When MgMn3Rh4 (Pmmm) is calculated with r²SCAN, the logarithmic volume derivative of the magnetic moment is 0.46 and the bulk modulus (K) is 163 GPa.
We ran r²SCAN on MnPd4Au (Cmmm) and found that its logarithmic volume derivative of the magnetic moment is 0.27 and its bulk modulus (K) is 165 GPa.
We ran r²SCAN on Sc6Mn2Sn (Immm) and found that its logarithmic volume derivative of the magnetic moment is 1.17 and its bulk modulus (K) is 61.9 GPa.
When ScCoRuSn (F-43m) is calculated with r²SCAN, the logarithmic volume derivative of the magnetic moment is 5.59 and the bulk modulus (K) is 142 GPa.
When Ba2CoRhGa6 (R-3m) is calculated with r²SCAN, the logarithmic volume derivative of the magnetic moment is 4.91 and the bulk modulus (K) is 73.6 GPa.
We ran r²SCAN on La4IrSi3 (Pmm2) and found that its logarithmic volume derivative of the magnetic moment is 2.75 and its bulk modulus (K) is 68.4 GPa.
When Ba3InHf2O9 (P-3m1) is calculated with r²SCAN, the logarithmic volume derivative of the magnetic moment is 0.46 and the bulk modulus (K) is 144 GPa.
When MgCo8 (I4/mmm) is calculated with r²SCAN, the logarithmic volume derivative of the magnetic moment is 0.39 and the bulk modulus (K) is 175 GPa.
When Y5Au2In (I4/mcm) is calculated with r²SCAN, the logarithmic volume derivative of the magnetic moment is -0.16 and the bulk modulus (K) is 59.0 GPa.
We ran r²SCAN on Nb6Mo5Fe (Immm) and found that its logarithmic volume derivative of the magnetic moment is 2.96 and its bulk modulus (K) is 211 GPa.
When Ti4FeCo (P4/mmm) is calculated with r²SCAN, the logarithmic volume derivative of the magnetic moment is 8.56 and the bulk modulus (K) is 100 GPa.
When Ba2MnSbSe5 (Cmc21) is calculated with r2SCAN+rVV10, the logarithmic volume derivative of the magnetic moment is -0.26 and the bulk modulus (K) is 37.3 GPa.